Calculated properties

At the PET-MAD-S 1.6+D3(BJ) (machine-learned potential) level, InSiS<sub>3</sub> (P-31m, no. 162) shows a bulk modulus of 37 GPa.
According to MACE-MPA-0 (machine-learned potential), FeRhPt<sub>4</sub> (Amm2, no. 38) has a bulk modulus of 227 GPa.
At the GGA-PBEsol level, Zn<sub>3</sub>Ag<sub>5</sub>Al<sub>4</sub> (Cm, no. 8) shows a bulk modulus of 106 GPa.
At the PET-MAD-S 1.6 (machine-learned potential) level, In<sub>3</sub>Al<sub>5</sub>P<sub>6</sub>As<sub>2</sub> (R3m, no. 160) shows a bulk modulus of 71 GPa.
At the PET-OMat-S (machine-learned potential) level, TiAgAl (P6<sub>3</sub>/mmc, no. 194) shows a bulk modulus of 106 GPa.
According to GGA-PBEsol, Mg2HgZnTe4 (R3m) has a bulk modulus of 40 GPa.
According to rVV10, HfTiNb<sub>2</sub>Se<sub>8</sub> (C2/m, no. 12) has a bulk modulus of 41 GPa.
According to GGA-PBEsol, Cs<sub>2</sub>SnTeO<sub>6</sub> (R3, no. 146) has a bulk modulus of 31 GPa.
At the GGA-PBEsol level, TaNbGe<sub>2</sub>Si<sub>2</sub> (Amm2, no. 38) shows a bulk modulus of 173 GPa.
At the HSE level, Ir<sub>7</sub>In (Fm-3m, no. 225) shows a bulk modulus of 341 GPa.
According to PET-MAD-S 1.6 (machine-learned potential), Mg<sub>4</sub>GeS<sub>5</sub> (I4, no. 79) has a bulk modulus of 73 GPa.
According to HSE, AgGaAl<sub>5</sub> (P4/mmm, no. 123) has a bulk modulus of 74 GPa.
According to GGA-PBEsol, CaNbO<sub>3</sub> (R3c, no. 161) has a bulk modulus of 166 GPa.
According to r²SCAN, ordered Sn<sub>0.5</sub>Ge<sub>0.5</sub>Te<sub>2</sub> (P-42c, no. 112) (remark: doubtful: it relaxed to a cell whose proportions differ from the given one's by over 8%) has a bulk modulus of 17 GPa.
According to rev-vdW-DF2, PdSnTe<sub>4</sub> (C2/m, no. 12) has a bulk modulus of 41 GPa.
At the PET-OMAD-S (machine-learned potential) level, Ga<sub>3</sub>PAsSb (Cm, no. 8) shows a bulk modulus of 61 GPa.
At the LDA level, Cd2Zn2SeS3 (C2) shows a bulk modulus of 72 GPa.
According to GGA-PBEsol, PtPdAgMg (Pmmm, no. 47) has a bulk modulus of 150 GPa.
According to PET-OMat-S (machine-learned potential), Zr2Zn2Al3In (Fmmm) has a bulk modulus of 94 GPa.
At the PET-MAD-S 1.6+D3(BJ) (machine-learned potential) level, ZrGe<sub>5</sub>N<sub>8</sub> (R-3m, no. 166) shows a bulk modulus of 225 GPa.
At the GGA-PBEsol level, Na<sub>3</sub>AgBr<sub>3</sub>I (Pm-3m, no. 221) shows a bulk modulus of 26 GPa.
According to PET-OMAD-S (machine-learned potential), ZnPt<sub>2</sub>Si<sub>2</sub> (C2/m, no. 12) has a bulk modulus of 154 GPa.
At the PET-OMAD-S (machine-learned potential) level, ordered Sr<sub>0.5</sub>Ca<sub>0.5</sub>Te (R-3m, no. 166) shows a bulk modulus of 37 GPa.
According to r²SCAN, V<sub>2</sub>MoRu (Fm-3m, no. 225) has a bulk modulus of 259 GPa.
At the SevenNet-l3i5 (machine-learned potential) level, Li<sub>2</sub>BaSrSb<sub>2</sub> (P-3m1, no. 164) shows a bulk modulus of 33 GPa.
At the GGA-PBEsol level, ZrRuSi<sub>2</sub> (R-3m, no. 166) shows a bulk modulus of 177 GPa.
According to GGA-PBEsol, Y<sub>2</sub>Co<sub>2</sub>Cu (Immm, no. 71) has a bulk modulus of 106 GPa.
According to PBE0, Ba<sub>3</sub>SeO<sub>6</sub> (R-3, no. 148) has a bulk modulus of 106 GPa.
At the GGA-PBEsol level, BaPbS<sub>2</sub> (Pm, no. 6) shows a bulk modulus of 38 GPa.
At the PET-OMAD-S (machine-learned potential) level, HfZrTi<sub>2</sub>N<sub>4</sub> (Cmmm, no. 65) shows a bulk modulus of 265 GPa.
According to EAM (force field), TiCuAl (P6<sub>3</sub>/mmc, no. 194) (remark: doubtful: it relaxed to a cell whose proportions differ from the given one's by over 8%) has a bulk modulus of 57 GPa.
According to r²SCAN, Ba4Si3GeO12 (P1) has a bulk modulus of 60 GPa.